{"compound": "WMoSTe3", "space_group": "P3m1", "system": "neutral Mo vacancy, 24-atom cell", "method": "rVV10", "calculated gap between filled and empty levels [eV]": 0.000}
{"compound": "SbNiO3", "space_group": "R3, rhombohedral", "system": "N on the O site (N_O) (site 2 of 2), site fraction 1/24", "method": "GGA-PBE", "net spin moment of the cell [μB]": 1, "largest spin moment on one atom [μB]": 1.447}
{"compound": "Au2O3", "space_group": "Fdd2, orthorhombic", "method": "SevenNet-0 (machine-learned potential)", "formation energy [eV per atom]": -0.07, "expt.": "formation enthalpy = -12.98 kJ/mol (298 K)"}
{"compound": "demicheleite-(I) (BiSI)", "space_group": "Pnma", "system": "(010) surface, 8.3 Å film", "method": "GGA-PBEsol", "surface energy [J/m²]": 0.32}